At the optPBE-vdW level, a neutral He interstitial in Nb14WRh (space group Cmmm) (32-atom cell, from the pure elements) (remark: doubtful: it includes the strain energy of another functional's geometry) shows a defect formation enthalpy ΔHf of 3.53 eV. According to MACE-MPA-0 (machine-learned potential), tetragonal cesium rubidium technetium oxide (CsRb2TcO4) (space group I-42m) has a formation energy from the elements of -1.65 eV per atom. At the r2SCAN+SOC level, rhombohedral scandium tin arsenide (Sc2SnAs) (space group R-3m) shows a density of states N(E) averaged over approximately EF ± 0.4 eV of 0.356 states/eV per atom. At the HSE03 level, cadmium substituting for aluminum (CdAl) in cubic intermetallic Cu4Al (space group P213) (1 in 8) shows a density of states N(E) averaged over approximately EF ± 0.4 eV of 0.247 states/eV per atom.